Calculated properties

1. clean rutile GeO₂ (110) surface, ordered monolayer of the alcohol C18H38O (R-OH → RO* + H*, R = octadecyl, H* on a surface anion): rev-vdW-DF2 (remark: not checked against measurements; sensitive to the slab's thickness; a small difference, which magnifies errors; at one density or more, protons moved, so the layer isn't quite the equation's product) reaction energy per added molecule (on going from 2.80 to 3.74 per nm², negative if favourable) -2.8 eV, reaction energy per added molecule (on going from 3.74 to 4.20 per nm², negative if favourable) -1.2 eV